Computed values

Compound	Space group	Method	Result
Co$_{3}$Pt	Cmmm	r2SCAN	unscreened plasma energy of free electrons 6.39 eV; least unscreened plasma energy over polarisations 5.98 eV; lowest plasmon 23.48 eV; plasmonic quality −ε1/ε2 at 633 nm 0.35; sunlight absorbed by an opaque piece 30 %; daylight through a 10 nm film 18 %
Zr$_{4}$Rh$_{3}$Ir	I4/mmm	r2SCAN	mean Bader charge (Zr) 1.62 e; mean Bader charge (Rh) -1.49 e; mean Bader charge (Ir) -2.03 e